r2SCAN gives V$_{3}$Se$_{4}$ in #12 (remark: doubtful) a magnetic moment of 0.30 μB per atom.

SG4 predicts that K$_{\mathrm{Ba}}$ in Ga$_{2}$Pt$_{2}$Ba in #139 (1/5 substitution) (remark: doubtful: it includes the strain energy of another functional's geometry) has a substitution energy of 1.87 eV.

LDA predicts that P$_{\mathrm{O}}$ in VAlO$_{4}$ in #216 (1/16 substitution) has a calculated widest gap near the Fermi level of 1.092 eV and a calculated gap between filled and empty levels of 0.834 eV.

r2SCAN+SOC predicts that S$_{\mathrm{i}}$[0] in ordered WS$_{0.25}$Te$_{1.75}$ in #8 (24-atom supercell, referenced to the pure elements) (remark: doubtful: it includes the strain energy of another functional's geometry) has a formation energy of 1.64 eV.

optB86b-vdW gives V$_{\mathrm{O}}$[0] (next to 2 Cd and 4 Mg) in ordered Mg$_{0.5}$Cd$_{0.5}$O in #59 (32-atom supercell, referenced to the pure elements) (remark: doubtful: it includes the strain energy of another functional's geometry) a formation energy of 4.58 eV.

mBEEF gives C15 Ni$_{2}$Sc a density of states within about 0.4 eV of the Fermi level of 0.743 states/eV per atom.

r2SCAN+SOC gives the Tl$_{3}$Sr (111) surface in #221 (slab thickness = 14.1 Å) a surface energy of 0.41 J/m².

PBEsol gives Pb$_{5}$Co$_{11}$ in #221 a density of 12.28 g/cm³, a mean distance to the nearest neighbour of 2.597 Å, a lattice constant a of 6.107 Å and a mean distance from Pb to its 8 nearest neighbours of 2.664 Å.

N12 gives RhY$_{2}$Mg in #123 a density of states within about 0.4 eV of the Fermi level of 0.799 states/eV per atom.

PET-OMAD-S (machine-learned potential) gives Pt$_{2}$Ti$_{2}$GeSi in #160 a formation energy of -0.94 eV per atom.

PBEsol predicts that LaSeO in #64 (remark: doubtful) has a hole mass (harmonic mean over directions) of 0.554 m_e.

r2SCAN gives the SnPd$_{2}$BaSb (010) surface in #11 (slab thickness = 4.7 Å) a surface energy of 0.71 J/m².

MS1 predicts that Sn substituting for As in BiAsSe in Pnma (1 in 8) (remark: doubtful: it includes the strain energy of another functional's geometry) has a substitution energy of 0.37 eV.

r2SCAN predicts that CuRu$_{4}$Nb$_{3}$ in #139 has a lattice constant a of 4.423 Å and a lattice constant c of 12.29 Å.

SOGGA predicts that the (11-20) surface of Cd2Zn3Se5 in R3m (8.2 Å film) has an electron affinity of 4.06 eV.

PBEsol predicts that Al$_{3}$Ga$_{2}$IrSc$_{3}$ in #189 has a lowest optical phonon at the zone centre (negative if imaginary) of 122.1 cm⁻¹.

SevenNet-l3i5 (machine-learned potential) gives In$_{2}$ScY$_{3}$N$_{6}$ in #47 a shear modulus (Hill average) of 86.36 GPa, a Young's modulus (Hill average) of 219.4 GPa, a highest zone-centre vibration of the computed cell of 541.0 cm⁻¹, an energy of mixing from YScN2 and YInN2 in the Pmmm structure of 20.37 meV/atom, a Poisson's ratio (Hill average) of 0.270 and a longitudinal speed of sound in a polycrystal of 6.600 km/s.

TM gives the AlGa$_{4}$P$_{3}$As$_{2}$ (11$\bar{2}$0) surface in #160 (slab thickness = 7.8 Å) a calculated band gap of 1.18 eV.

HSE12s gives Mn$_{\mathrm{Ru}}$ (14-fold site) in Ru$_{3}$Nb$_{2}$Ca in #123 (1/12 substitution) a density of states within about 0.4 eV of the Fermi level of 0.241 states/eV per atom.

r2SCAN+SOC gives the WTa (110) surface in #227 (slab thickness = 6.8 Å) a density of states within about 0.2 eV of the Fermi level of 0.866 states/eV per atom.

HSE06 predicts that Sb$_{\mathrm{Te}}$ (next to 2 Ba and 2 La) in La$_{2}$BaTe$_{4}$ in #63 (1/16 substitution) has a lattice constant a of 4.635 Å, a lattice constant b of 15.21 Å, a lattice constant c of 15.84 Å, a mean distance from the doped site to its 4 nearest neighbours of 3.376 Å and a change in volume per atom of 0.338 %.

PBEsol predicts that Sb$_{\mathrm{Te}}$ (site 2 of 4) in Zn$_{5}$HgTe$_{6}$ in #146 (1/12 substitution) has a lattice constant a of 7.460 Å, a lattice constant c of 21.47 Å, a mean distance from the doped site to its 4 nearest neighbours of 2.576 Å and a change in volume per atom of -0.471 %.

HSE06 gives AlCuRh$_{14}$ in #123 a density of states within about 0.4 eV of the Fermi level of 0.819 states/eV per atom.

TM predicts that a (100) film of Ta2WB2 (about 12 Å thick (on the ordered crystal's own axes)) has a work function of 4.34 eV.